Computed values

Within LDA, the neutral Se vacancy (V_{Se}) (next to 2 Sn and 1 Ti) in monoclinic TiSnSe2Te2 [Pm] (24-atom cell) is found to have an electronic density of states near the Fermi level (within about 0.4 eV) of 0.496 states/eV per atom.
A film, in (001) orientation, of MoFe2B4 (about 12 Å thick, with V for the outermost Fe) was studied in PBEsol, where its work function Φ equals 3.77 eV.
A film, in (11-20) orientation, of RbSrCO3F (about 8 Å thick) was studied in LDA, where its electron affinity equals 2.11 eV.
Measurements on SnO (P4/nmm) find an electron affinity of 3.8 eV (printed film about 4 nm thick, UPS). A sheet of alpha-SnO [P4/nmm] (1 layer) was studied in PBE+D3, where its electron affinity equals 2.38 eV.